Calculated properties

Calculations on GaMe3 adsorbed on amorphous SiO2 with 4.1 F per nm² (molecular adsorbate, areal density 0.69 nm⁻²) with r²SCAN+rVV10 (remark: not checked against measurements; one small patch, and a learned potential made the glass; the surface is metastable, as it has a lower form) yield an energy of adsorption, negative when adsorption is favorable of -0.56 eV.